Simulation summary

Within LAK on r2SCAN geometries, c-ZnS:In (F-43m) with In_Zn on 6.25% of Zn sites, 1.6×10²¹ cm⁻³ (neutral dopants arranged periodically, fixed undoped r2SCAN cell, without spin-orbit interaction) (remark: not checked against measurements; one dopant per cell can't show mixed charge states) is found to have a host-band free-carrier density normalised to the dopant density of 0.00.

InAlP2, P-4m2 phase, with 1.56% of P replaced by Ge (3.4 × 10^20 cm^-3) (neutral dopants arranged periodically in an ordered alloy, fixed undoped r2SCAN cell, without spin-orbit interaction) was studied in LAK on r2SCAN geometries (remark: not checked against measurements; one dopant per cell can't show mixed charge states), where its host-band free-carrier density normalised to the dopant density equals 0.00.

Sn-substituted 2H-MoSe2 (P63/mmc, 4.17% of Mo replaced, N_Sn = 6.7×10²⁰ cm⁻³) (layered bulk crystal, periodic neutral dopants, pristine r2SCAN+rVV10 cell, no SOC) was studied in TASK on r2SCAN+rVV10 geometries (remark: not checked against measurements; one dopant per cell can't show mixed charge states), where its host-band free-carrier density normalised to the dopant density equals 0.00.

Within r2SCAN, 4H-SiC (P63mc) with Se on 6.25% of the C sites (3.0×10²¹ cm⁻³) (periodic array of neutral dopants, site beside 4 Si (hexagonal), at the undoped r2SCAN lattice, site symmetry 3m, no spin-orbit coupling) (remark: not checked against measurements; the structure may be peculiar to so small a cell; another form is close in energy, and other methods may prefer it; one dopant per cell can't show mixed charge states) is found to have a host-band free-carrier density normalised to the dopant density of 0.00.

GaN (space group P6_3mc) doped with 6.1×10²⁰ cm⁻³ of Y replacing 1.39% of the Ga atoms (neutral dopants arranged periodically, fixed undoped r2SCAN cell, without spin-orbit interaction) was studied in LAK on r2SCAN geometries (remark: not checked against measurements), where its host-band free-carrier density normalised to the dopant density equals 0.00.

Within LAK on r2SCAN geometries, Zr-substituted anatase TiO2 (I41/amd) ([Zr] = 9.1×10²⁰ cm⁻³, 3.12% of Ti sites) (neutral dopants arranged periodically, fixed undoped r2SCAN cell, without spin-orbit interaction) (remark: not checked against measurements) is found to have a host-band free-carrier density normalised to the dopant density of 0.00.

Within TASK on r2SCAN+rVV10 geometries, HfS2 in space group P-3m1 doped to 3.1×10²⁰ cm⁻³ with As on the S sublattice (1.04% of sites) (layered bulk crystal, periodic neutral dopants, pristine r2SCAN+rVV10 cell, no SOC) (remark: not checked against measurements; one dopant per cell can't show mixed charge states) is found to have a host-band free-carrier density normalised to the dopant density of 0.00.

AlN (P63mc) with C on 2.78% of the Al sites (1.3×10²¹ cm⁻³) (periodic array of neutral dopants, at the undoped r2SCAN lattice, site symmetry m, no spin-orbit coupling) was studied in TASK on r2SCAN geometries (remark: not checked against measurements; one dopant per cell can't show mixed charge states), where its host-band free-carrier density normalised to the dopant density equals 0.00.

β-Ga2O3 (C2/m) with Lu on 4.17% of the Ga sites (1.6×10²¹ cm⁻³) (periodic array of neutral dopants, site beside 6 O, at the undoped r2SCAN lattice, site symmetry m, no spin-orbit coupling) was studied in HSE06 on r2SCAN geometries (remark: not checked against measurements), where its host-band free-carrier density normalised to the dopant density equals 0.00, its calculated E_g (undoped host) equals 4.149 eV and its calculated lowest unoccupied minus highest occupied band energy in the doped supercell over the k-point set equals 4.298 eV.

N-substituted InP (F-43m, 1.56% N occupancy on the P site, 3.1×10²⁰ cm⁻³) (neutral dopants in a periodic supercell, lattice constants fixed at the undoped r2SCAN+rVV10 values, without SOC) was studied in r2SCAN (remark: not checked against measurements), where its host-band free-carrier density normalised to the dopant density equals 0.00.